According to HSE, CoO4Re (Cmmm) has a computed band gap of 2.00 eV.
According to r²SCAN, Au3Ba2CuSn4 (P-4m2) has a computed band gap of 0.00 eV.
According to HSE, Ca2IrLi2O6 (C2/m) has a computed band gap of 2.31 eV.
At the HSE level, C14H8N2O6U (P-1) shows a computed band gap of 2.67 eV.
According to HSE, SmYGeBr2 (P3m1) (remark: 4f levels left out) has a computed band gap of 0.45 eV.
At the HSE level, C10H10N4 (P-1) shows a computed band gap of 3.41 eV.
At the HSE level, NH4Br (P-43m) shows a computed band gap of 5.50 eV.
According to HSE, Cs2ZnPb (Cmcm) has a computed band gap of 0.69 eV.
According to HSE, PdSe3SrY (Cmcm) has a computed band gap of 0.00 eV.
At the HSE level, C7H7ClN2O3 (C2/c) shows a computed band gap of 3.11 eV.
At the HSE level, O6TeW (P2_1/c) shows a computed band gap of 3.34 eV.
According to HSE, CsS4TlY2 (P-6m2) has a computed band gap of 2.62 eV.
At the HSE level, NaRbS3Si (P-1) shows a computed band gap of 4.16 eV.
At the r²SCAN level, AgAlAu (P-6m2) shows a computed band gap of 0.00 eV.
According to r²SCAN, Cu2Ni5Ta (I4/mmm) has a computed band gap of 0.00 eV.
According to r²SCAN, La2NbIr3Ge4 (P-4m2) has a computed band gap of 0.00 eV.